Computed values

formula; symmetry; functional; unit-cell parameter a [angstrom]; c lattice constant [angstrom]; volumetric mass density [g cm⁻³]; nearest-neighbor distance averaged over all atoms [angstrom]; minimum interatomic distance [angstrom]
Zn3STe2; I-4m2, tetragonal; DFT (PBE); 4.204; 17.66; 5.145; 2.536; 2.438